First-principles data

[r2SCAN] Ag2TlBiI4Br2 (P1): calculated smallest valence-to-conduction band gap at the same k-point = 2.429 eV